Formula  Space group  Theory  Remark  ΔEf [eV atom⁻¹]
Sr2PdH4  I4/mmm, no. 139  vdW-DF-cx  -  -0.68
Ba3Zr2O7  I4/mmm, no. 139  HSE06  doubtful: it includes the strain energy of another functional's geometry  -3.35
YAgSeTe  R-3m  MACE-MPA-0+D3(BJ) (machine-learned potential)  -  -1.06
KBi2NbSe6  C2/m, no. 12  mBEEF  doubtful: it includes the strain energy of another functional's geometry  -0.52